Simulation summary

Crystal & Symmetry & System & Functional & Result \\
\hline
delafossite YCuO₂ & R-3m & uniaxially strained by +2% along [11-20] & HSE & calculated min. direct gap 3.987 eV \\
GaBiO₄ & Cmmm & - & HSE & calculated VBM–CBM gap 0.77 eV \\